Task: estimate the transition-state theory on rev-vdW-DF2//r2SCAN+rVV10 result for iodoethane adsorbed on methylated amorphous SiO2 (a model of SiOCH), with 2.8 Si-CH3 and 1.4 OH per nm² (1.45 nm² cell) (remark: not checked against measurements; one patch of a glass that a learned potential made; the slab may have a lower form).
Answer: Arrhenius activation energy of molecular desorption (250 °C) 0.41 eV, log10 of the rate constant of molecular desorption in s⁻¹ (150 °C) 11.6 and log10 of the rate constant of molecular desorption in s⁻¹ (250 °C) 12.5